{"formula": "aluminium trifluoride (AlF3)", "case": "PKA on the F sublattice, 176-atom α-AlF3 supercell at 0 K, 2-fold Al-coordinated recoil atom, direction ≈ [11-20] + 3°, 39° to the nearest bond, b = 0.2 Å for the F atom 4.8 Å ahead, one trajectory, T_recoil = 22.6 eV", "xc": "r²SCAN molecular dynamics", "kinetic energy of the struck atom (at 2.97 fs) [eV]": 20.75, "kinetic energy of the struck atom (at 4.46 fs) [eV]": 18.14, "kinetic energy of the struck atom (at 6 fs) [eV]": 15.03, "kinetic energy of the struck atom (at 9.4 fs) [eV]": 10.28, "kinetic energy of the struck atom (at 13.51 fs) [eV]": 7.03, "kinetic energy of the struck atom (at 19.87 fs) [eV]": 5.43}
{"formula": "gallium(III) antimonide (GaSb)", "sg": "F-43m", "case": "PKA on the Sb sublattice, PKA coordinated by 4 Ga, 144-atom supercell, 0 K, recoil direction [0.17 -1 0.01], 48° from the direction to a bonded neighbor, impact parameter 1.8 Å with the Ga atom 4.8 Å ahead, single trajectory, PKA energy 15.7 eV", "xc": "r²SCAN molecular dynamics", "kinetic energy of the struck atom (at 7.46 fs) [eV]": 15.07, "kinetic energy of the struck atom (at 12.1 fs) [eV]": 14.14, "kinetic energy of the struck atom (at 16.91 fs) [eV]": 12.93, "kinetic energy of the struck atom (at 24.56 fs) [eV]": 11.05, "kinetic energy of the struck atom (at 35.72 fs) [eV]": 9.22, "kinetic energy of the struck atom (at 50.94 fs) [eV]": 7.86}
{"formula": "moly disulfide (MoS2)", "case": "PKA on the Mo sublattice, 2H form, one trajectory with 42.8 eV transferred to an atom bound to 6 sulfur atoms, supercell of 150 atoms at 0 K on the r2SCAN+rVV10 lattice, initial momentum approx. 3° off [-1010] and 38° off the direction toward a bonded neighbour, its line passing 1.5 Å from the S site 1.9 Å further on", "xc": "r²SCAN molecular dynamics", "kinetic energy of the struck atom (at 765.1 fs) [eV]": 0.30, "kinetic energy of the struck atom (at 1147.15 fs) [eV]": 0.04}
{"formula": "InGaAs2", "case": "recoiling In atom, CuAu-ordered zinc blende structure, bonded to 4 As, 144-atom cell at 0 K, kicked about 3° off [100], 56° from pointing at a bonded neighbour, on a line that passes 1.9 Å from the As atom 4.5 Å ahead, one trajectory after a recoil of 18.8 eV", "xc": "r²SCAN molecular dynamics", "kinetic energy of the struck atom (at 74.69 fs) [eV]": 7.31, "kinetic energy of the struck atom (at 113.37 fs) [eV]": 0.02, "kinetic energy of the struck atom (at 165.99 fs) [eV]": 0.02, "kinetic energy of the struck atom (at 249.26 fs) [eV]": 0.06, "kinetic energy of the struck atom (at 376.76 fs) [eV]": 0.03, "kinetic energy of the struck atom (at 556.76 fs) [eV]": 1.46}